Calculated properties

[r2SCAN] diamond-cubic germanium, S-vacancy complex, lowest-energy structure taken separately for each charge (remark: the spin is unsure): transition level above valence band (0/-1) = 0.16 eV, pressure coefficient of the transition level's height above the valence band (0/-1) = -7 meV/GPa, pressure coefficient of the transition level's depth below the conduction band (0/-1) = 54 meV/GPa